First-principles data

gas-phase reaction e + NbCl₅(AsH₃) → NbCl₄(AsH₃) + Cl⁺ + 2e
functional: ωB97M-V//ωB97X-D3(BJ)
remark: not checked against measurements
thermochemical reaction threshold ΔE(0 K): 15.74 eV

gas-phase ion-pair formation e⁻ + AlH2(OMe) → AlH2⁺ + OCH3⁻ + e⁻
functional: r²SCAN-D4//ωB97X-D3(BJ)
remark: not checked against measurements
thermochemical reaction threshold ΔE(0 K): 10.54 eV

dissociative attachment process e + CuHF → H + CuF⁻ in the gas phase
functional: PBE0-D3(BJ)//ωB97X-D3(BJ)
remark: not checked against measurements
thermochemical reaction threshold ΔE(0 K): 0.60 eV

gas-phase dissociative electron attachment e⁻ + SiMe2(NHMe) → SiMe2⁻ + NHMe
functional: PBE0-D3(BJ)//ωB97X-D3(BJ)
remark: not checked against measurements
thermochemical reaction threshold ΔE(0 K): 2.68 eV

the gas-phase dissociative ionization e⁻ + SnF2Br2 → SnFBr2 + F⁺ + 2 e⁻
functional: CCSD(T)//ωB97X-D3(BJ)
remark: not checked against measurements
thermochemical reaction threshold ΔE(0 K): 21.99 eV

gas-phase dissociative ionization e⁻ + IrCp(C2Me2) → Ir(C2Me2)⁺ + Cp + 2 e⁻, C2Me2: 2-butyne
functional: PBE0-D3(BJ)//ωB97X-D3(BJ)
remark: not checked against measurements; a ground state's spin is unsure
thermochemical reaction threshold ΔE(0 K): 11.74 eV

gas-phase ion-pair formation e⁻ + Ru(dmbd)(CO)2 → Ru(CO)2⁻ + dmbd⁺ + e⁻, dmbd: 2,3-dimethylbutadiene
functional: r²SCAN-D4//ωB97X-D3(BJ)
remark: not checked against measurements
thermochemical reaction threshold ΔE(0 K): 9.51 eV

gas-phase reaction e + MnS₂ → MnS + S⁺ + 2e
functional: PBE0-D3(BJ)//ωB97X-D3(BJ)
remark: not checked against measurements
thermochemical reaction threshold ΔE(0 K): 13.33 eV